First-principles data

Task: estimate the LAK on r²SCAN geometries result for an In atom (bonded to 5 O; 2.19 Å from the defect) at an O vacancy (charge +2; the missing O was bonded to 1 In, 2 Ga and 1 Zn; nearest metals Ga at 2.1 Å, In at 2.2 Å, Ga at 2.3 Å, Zn at 2.4 Å and Ga at 3.6 Å) in amorphous InGaZnO4 (cooled at 270 K/ps) (remark: such values missed their lab check, which had only other elements; a learned potential made the glass).
Answer: quadrupole coupling C_Q of ¹¹⁵In -250 MHz

Q: What does HSE06 on r²SCAN geometries give for an In atom (bonded to 5 O at 2.05 to 2.29 Å) in amorphous 5:1:3 indium-gallium-zinc oxide (sample 2, generated by quenching, no defect introduced) (remark: such values missed their lab check, which had only other elements; a learned potential made the glass)?
A: The quadrupole coupling C_Q of ¹¹⁵In is -292 MHz.